When the AlW (110) surface (P4/nmm, tetragonal) (11.5 Å film) is calculated with r2SCAN+SOC, the WF is 4.7 eV. When the MoAs<sub>2</sub> (110) surface (C2/m, monoclinic) (6.1 Å film) is calculated with HSE06 hybrid DFT, the WF is 4.8 eV. When the Nb<sub>2</sub>Ta<sub>2</sub>HfC<sub>5</sub> (010) surface (C2/m, monoclinic) (9.0 Å film) is calculated with HSE06 hybrid DFT, the WF is 3.4 eV. When the ZnAg<sub>2</sub>Sr (11-20) surface (R-3m, rhombohedral) (4.5 Å film) is calculated with BEEF-vdW, the WF is 3.7 eV. We ran DFT (PBEsol) on the (110) surface of Ca2AuGa (Fm-3m) (7.6 Å film) and found that its WF is 3.3 eV. We ran r2SCAN meta-GGA on the α-AuTi (100) surface (5.0 Å film) and found that its WF is 3.9 eV. We ran HSE06 hybrid DFT on the LaMg<sub>5</sub>Sr<sub>4</sub> (110) surface (P4/mmm, tetragonal) (5.7 Å film) and found that its WF is 2.8 eV. We ran r2SCAN meta-GGA on tetragonal Al₃PdCe(100) surface (6.4 Å thick film) and found that its WF is 4.0 eV. When the AuPdLaCa (110) surface (F-43m, cubic) (5.1 Å film) is calculated with r2SCAN+SOC, the WF is 2.6 eV. We ran N12 on a (10-10) film of ZrNi2Si (about 10 Å thick (on the ordered crystal's own axes), with Pt for the outermost Ni) and found that its WF is 3.7 eV. When the GaIr<sub>2</sub>Ti<sub>8</sub> (110) surface (C2/m, monoclinic) (12.3 Å film) is calculated with DFT-LDA, the WF is 3.0 eV. When the L21 GaCo<sub>2</sub>Nb (110) surface (8.3 Å film) is calculated with HSE06 hybrid DFT (remark: doubtful), the WF is 4.4 eV. When the CuLa<sub>4</sub>Mg (110) surface (P4/mmm, tetragonal) (10.4 Å film) is calculated with HSE06 hybrid DFT, the WF is 2.9 eV. When the (110) surface of Mg4La2PtAg (Amm2) (7.8 Å film) is calculated with r2SCAN meta-GGA, the WF is 3.5 eV. We ran HSE06 hybrid DFT on the (010) surface of Pd3Cu2In (Cmmm) (18.5 Å film) and found that its WF is 4.4 eV. When the RuMoHf<sub>2</sub> (110) surface (P4/mmm, tetragonal) (9.1 Å film) is calculated with r2SCAN+SOC, the WF is 4.3 eV. When the (001) surface of rock-salt YSe (Fm-3m) (14.2 Å film) is calculated with r2SCAN meta-GGA, the WF is 2.8 eV. We ran DFT-LDA on a (001) film of MoNi2 (about 8 Å thick ({0001} on the underlying hexagonal axes), with Cu for the outermost Ni) and found that its WF is 5.1 eV. We ran r2SCAN+SOC on the Zn<sub>4</sub>LaMg<sub>2</sub> (100) surface (I4/mmm, tetragonal) (6.9 Å film) and found that its WF is 4.1 eV. We ran TM on the (110) surface of YPtPdIn (F-43m) (7.1 Å film) and found that its WF is 3.8 eV. We ran mTASK on the Pd<sub>4</sub>HfSc<sub>3</sub> (11-20) surface (R-3m, rhombohedral) (4.6 Å film) and found that its WF is 2.9 eV. We ran HSE06 hybrid DFT on the (010) surface of Fe3Si4 (C2/m) (9.0 Å film) and found that its WF is 4.5 eV. We ran HISS on the ZnNi<sub>4</sub> (10-11) surface (R-3m, rhombohedral) (4.3 Å film) (remark: doubtful: the cells may differ in a second way, such as a distortion that only some of them made, so their differences needn't come from the stated change) and found that its WF is 4.1 eV. When a (10-11) slab of Rh<sub>2</sub>Cr<sub>2</sub>C (about 9 Å thick (on the ordered crystal's own axes), with Mo for the outermost Cr) is calculated with r2SCAN-L, the WF is 4.4 eV.